According to r²SCAN+U, K2Zn4Mn2Si4O15 [No. 44] has a G of 34.1 GPa, a Young's modulus E of 92.3 GPa, a Poisson coefficient of 0.35, a density of 3.60 g/cm^3, an incompressibility K of 105 GPa and a universal elastic anisotropy (AU) of 0.53.
According to r2SCAN meta-GGA, AgMgAsO4 [No. 82] has a G of 15.3 GPa, a Young's modulus E of 42.6 GPa, a Poisson coefficient of 0.39, a density of 4.16 g/cm^3, an incompressibility K of 65.0 GPa and a universal elastic anisotropy (AU) of 0.50.
According to r2SCAN meta-GGA, Ba7Ta3O15 [No. 1] has a G of 31.3 GPa, a Young's modulus E of 83.2 GPa, a Poisson coefficient of 0.33, a density of 6.97 g/cm^3, an incompressibility K of 81.8 GPa and a universal elastic anisotropy (AU) of 0.51.
At the r2SCAN meta-GGA level, ScZrRuCu [No. 216] shows a G of 47.3 GPa, a Young's modulus E of 128 GPa, a Poisson coefficient of 0.35, a density of 7.35 g/cm^3, an incompressibility K of 142 GPa and a universal elastic anisotropy (AU) of 0.30.